## SnGe4Pb (space group P3m1)
GGA-PBEsol results
formation energy: 0.14 eV/atom

## S2Se6Sn3Ta (space group #10)
DFT-LDA results
remark: doubtful: it includes the strain energy of another functional's geometry
formation energy: -0.45 eV/atom